| formula | space group | case | experimental value | method | remark | result |
|---|---|---|---|---|---|---|
| Ba15BiCu8O48W8 | P1, no. 1 | - | - | r²SCAN+U | - | V/N 14 Å3/atom |
| BaNb2O6W | P-62m, no. 189 | - | - | r2SCAN | - | magnetization M 0.0 Bohr magnetons per atom |
| CaSnO3 | Pnma | (001) surface, slab: large | - | the study of adsorption in HSE06+D4 (starting from r²SCAN's structures) | - | E_ads of OH (HSE06+D4) 0.97 eV |
| Cs4F9Gd2H3Na2 | Pm-3m, no. 221 | - | - | r2SCAN | the magnetic order is undecided | largest atom-resolved magnetic moment 6.83 Bohr magnetons; spontaneous magnetization 0.43 T; energy by which FM order is favored over the best competing order 0.0 meV per magnetic atom |
| GaCH3Te | C2 | - | - | r²SCAN+rVV10 | - | V/N 16 Å3/atom |
| SnGeO4 | P2/c | - | - | r2SCAN | - | V/N 10 Å3/atom |
| CaPb2S3 | Immm | (011) surface | - | r²SCAN+rVV10 | - | surface energy γ 0.6 J/m2 |
| Mg5Rh4Hg2 | I4/mmm | (001) surface | - | r2SCAN | - | work function 4.4 eV |
| CrVO4-type titanium orthosilicate | - | - | - | HSE06 | - | computed minimum direct band gap 3.47 eV |
| NaPt8 | P-3m1 | - | - | PBEsol | - | shear elastic modulus 84 GPa; elastic modulus 225 GPa |
| OsReSi3WZr3 | Pm, no. 6 | - | - | r2SCAN | - | density 10.50 g/cm3; cohesive energy 6.86 eV atom⁻¹; electronic DOS g(EF) 0.278 per eV per atom |
| As4CdMgSi2 | I-4, no. 82 | - | - | G₀W₀@r²SCAN (with r²SCAN's spin-orbit coupling added) | - | smallest direct bandgap in single-shot GW (G₀W₀) with spin–orbit effects 2.04 eV; computed minimum direct gap minus fundamental gap from G0W0 with spin-orbit coupling 0.02 eV |
| germanium monosulfide | P21/m, no. 11 | - | GeS (Pnma): formation enthalpy = -69 kJ/mol, or -0.358 eV/atom (298 K) | r²SCAN+rVV10 | - | ΔEf -0.3 eV atom⁻¹ |
| AsSSc2 | P63/mmc, no. 194 | - | - | PBEsol | - | shear elastic modulus 63 GPa; elastic modulus 156 GPa |
| AlInP2 | I-42d, no. 122 | - | - | r2SCAN | - | ΔEf -0.6 eV atom⁻¹ |
| Ac2AsKTe2 | P-3m1, no. 164 | - | - | r²SCAN+rVV10 | - | V/N 38 Å3/atom |
| NbSi2Ta3 | Cmmm, no. 65 | (1 3 0) surface plane | - | r2SCAN | - | surface energy γ 2.7 J/m2 |
| HfN2SbTi2 | P63/mmc, no. 194 | (10-12) surface plane | - | PBEsol | - | surface energy γ 1.4 J/m2 |
| Co2Ni3Te | P63/m | - | - | r2SCAN | - | magnetization M 0.9 Bohr magnetons per atom |
| BaGa2Si2Se8 | P422 | - | - | HSE06 | - | computed minimum direct band gap 2.80 eV |
| Ba3F3Hf3O8Rb | P4/nmm, no. 129 | - | - | r²SCAN+rVV10, without spin-orbit coupling, averaged at 300 K, over all directions | - | average hole effective mass 1.81 m0 |
| Mg2Sb2Sr6Te5 | R-3m, no. 166 | - | - | HSE06 | - | computed E_gap 1.8 eV |
| P6Pt4Sr | C2/m, no. 12 | - | - | r2SCAN | - | density 8.97 g/cm3; energy relative to competing phases 31 meV atom⁻¹; cohesive energy 4.97 eV atom⁻¹ |
| GePtSn | Cmce, no. 64 | - | - | r2SCAN | - | magnetization M 0.0 Bohr magnetons per atom |